Simulation summary

Calculations on K$_2$SnAs$_2$ [Ibam] (-0.8% strain applied along the [010] axis) with DFT (PBEsol) yield a computed energy gap of 0.9 eV.

Calculations on Hf$_2$ZrCo [Cmc2$_1$] (-1.6% strain applied along the [100] axis) with HISS yield a computed energy gap of 0.0 eV.

Calculations on Mg2Cd2ZnS5 [Imm2] with DFT (PBEsol) yield a computed energy gap of 1.9 eV.

With SCAN, we obtain for In$_3$Al$_2$P$_3$As$_2$ [R3m] a computed energy gap of 1.0 eV.